Computed values

With r²SCAN, we obtain for PdIrZr₃ (Cmcm, no. 63) a width of hyperbolic range of 0.00 eV and a mean interband ε2 from 800 to 2500 nm of 53.

With r2SCAN+U, we obtain for KCeVWO6 (Cm) a net moment of 0.00 μB per atom.

Calculations on Ga₂Ni₇Ca₃ (R3̄m, no. 166) with r²SCAN yield a shear modulus of 51.2 GPa, a Young's modulus of 132 GPa, a Poisson ratio of 0.29, a density of 6.20 g/cm³, a hydrostatic bulk modulus of 104 GPa and a universal anisotropy index of 0.24.

Calculations on Fe₂LaPbO₆ (Imm2, no. 44) with r2SCAN+U yield a plasma frequency of 2.50 eV, a rms Fermi velocity of 5.05 ×10⁵ m/s, a resistivity times mean free path of 41.7 ×10⁻¹⁶ Ω m², a lowest plasma frequency of 2.34 eV, a highest plasma frequency of 2.61 eV and a resistivity times mean free path along best axis of 38.6 ×10⁻¹⁶ Ω m².

With r²SCAN, we obtain for Zn₂Au₄MgSr (R3̄m, no. 166) an energy of formation of -0.48 eV per atom.

Calculations on SnRh₄Sc₃ (R3̄m, no. 166) with r²SCAN yield an absorption of a small sphere in water (400 to 700 nm) of 16 μm²/μm³ and an absorption of a small sphere in water (700 to 1350 nm) of 6.4 μm²/μm³.

Calculations on ScAgSn (P-62m) with r²SCAN yield an energy of formation of -0.49 eV per atom.

Calculations on ZrCrAgS₄ (P2/m, no. 10) with r²SCAN yield a band centre from the valence band top (filled shells, S 3p) of -3.07 eV.

Calculations on Ca₂CrO₇P (Cm, no. 8) with r2SCAN+U yield an electrons per atom (filled shells, Cr 3d) of 3.9, a band centre from the valence band top (filled shells, Cr 3d) of -4.82 eV, an electrons per atom (filled shells, P 3p) of 1.0, a band centre from the valence band top (filled shells, P 3p) of -6.20 eV, an electrons per atom (filled shells, O 2p) of 5.0 and a band centre from the valence band top (filled shells, O 2p) of -3.87 eV.

With r²SCAN, we obtain for Mg2PtIrO8 (Cmmm) a states at the Fermi level of 0.35 per eV per atom.

With r2SCAN+rVV10, we obtain for Bi₄Ca₃Ba₂ (P2₁/c, no. 14) a gap slope with pressure of -14.1 meV/GPa, a calculated gap slope with log volume of 0.46 eV, a calculated least direct gap slope with log volume of 2.27 eV and a hydrostatic bulk modulus of 33.0 GPa.

Calculations on Pt₂Ni₃Fe₂ (C2/m, no. 12) with r²SCAN yield a mean Bader basin volume (Fe) of 10.1 Å³, a mean Bader basin volume (Ni) of 10.8 Å³ and a mean Bader basin volume (Pt) of 17.5 Å³.

With r²SCAN, we obtain for CuLiTe (P4/nmm, no. 129) an electron density of states mass of 0.90 m_e, an effective density of conduction states at 300 K of 2.2e+19 per cm³, a distance to the next conduction band of 0.00 eV, a hole mass of 0.40 m_e, a hole density of states mass of 1.7 m_e and an effective density of valence states at 300 K of 5.3e+19 per cm³.

With r²SCAN, we obtain for ZnIrRh₆ (C2/m, no. 12) a unscreened plasma energy of free electrons of 3.82 eV, a least unscreened plasma energy over polarisations of 3.72 eV, a plasmonic quality −ε1/ε2 at 633 nm of 1.0, a sunlight absorbed by an opaque piece of 21 %, a daylight through a 10 nm film of 11 % and a width of hyperbolic range of 0.00 eV.

With r²SCAN, we obtain for ScPd4Ga (C2/m) an electrons per atom (filled shells, Sc 3d) of 1.7, a band centre from the Fermi level (filled shells, Sc 3d) of -2.86 eV, an electrons per atom (filled shells, Pd 4d) of 9.3, a band centre from the Fermi level (filled shells, Pd 4d) of -3.10 eV, an electrons per atom (filled shells, Ga 4s) of 1.2 and a band centre from the Fermi level (filled shells, Ga 4s) of -7.21 eV.

Calculations on Au₄PtMn₂ (C2/m, no. 12) with r²SCAN yield a nearest neighbours (Mn–Pt) of 2.75 Å, a nearest neighbours (Au–Au) of 2.78 Å and a nearest neighbours (Mn–Au) of 2.82 Å.

With r²SCAN, we obtain for ZnZrS₃O₁₂ (R3c, no. 161) an electron mass (in the ab plane) of 4.6 m_e and an electron mass (along c) of 4.1 m_e.

Calculations on InRh₄Ti₃ (R3̄m, no. 166) with r²SCAN yield a states at the Fermi level of 0.64 per eV per atom.

With r2SCAN+rVV10 shifted to the HSE06 gap, we obtain for C2H6CuISe (P21/c) a refractive index at 589 nm (along c) of 1.98, a refractive index at 589 nm (along b) of 1.99 and a refractive index at 589 nm (along a) of 2.02.

Calculations on Sn₅SbTe₄ (I4/mmm, no. 139) with r2SCAN+rVV10 yield an energy of formation of -0.21 eV per atom.

Calculations on Li3NpN3 (Pm-3m) with r²SCAN yield a volume of 11.5 Å³ per atom.

With r²SCAN, we obtain for Zn₈AgSc₃ (P3m1, no. 156) an absorption of a small sphere in water (400 to 700 nm) of 18 μm²/μm³ and an absorption of a small sphere in water (700 to 1350 nm) of 4.3 μm²/μm³.

With r²SCAN, we obtain for Sn₃AgLa₅ (P6₃/mcm, no. 193) an elastic constant (C11) of 99.9 GPa, an elastic constant (C12) of 42.3 GPa, an elastic constant (C13) of 32.4 GPa, an elastic constant (C33) of 71.0 GPa and an elastic constant (C44) of 28.1 GPa.

With r2SCAN+rVV10, we obtain for NaMgPSO₃·9H₂O (P2₁, no. 4) a quadrupole coupling size (Mg) of 1.21 MHz, a highest NQR line (Mg) of 0.331 MHz, a field gradient Vzz (P) of 1.47 ×10²¹ V/m², a field gradient's asymmetry (P) of 0.39, a field gradient Vzz (S) of 15.4 ×10²¹ V/m² and a field gradient's asymmetry (S) of 0.00.